a germanium dangling bond back-bonded to three germanium atoms near the interface of GeO$_{2}$ with Ge(110) (0.9 Å into the Ge from interface 1, total charge 0, reaction: Ge• + H2 → Ge-H + H) was studied in r²SCAN+rVV10 + transition-state theory with a kT/h prefactor (remark: one path at one site in one model; the released atom ends up bonded, not free; may include a change elsewhere in the stack; not checked against measurements), where its log10 of the zero-point-corrected forward rate per second (at 125 °C) equals 4.3, its log10 of the zero-point-corrected forward rate per second (at 400 °C) equals 8.0, its log10 of the zero-point-corrected reverse rate per second (at 125 °C) equals 6.4 and its log10 of the zero-point-corrected reverse rate per second (at 400 °C) equals 9.3.

a vacant O site near the interface of SiO$_{2}$ on 4H-SiC (0001) and (000-1) (3.1 Å into the amorphous SiO2 from interface 1, the Si face, (0001), of 4H-SiC against SiO2, total charge 0, reaction: Si-Si + HF → Si-F + H-Si) was studied in r²SCAN + transition-state theory with a kT/h prefactor (remark: one path at one site in one model; not checked against measurements), where its log10 of the zero-point-corrected forward rate per second (at 125 °C) equals 6.8, its log10 of the zero-point-corrected forward rate per second (at 400 °C) equals 9.5, its log10 of the zero-point-corrected reverse rate per second (at 125 °C) equals -17.3 and its log10 of the zero-point-corrected reverse rate per second (at 400 °C) equals -4.7.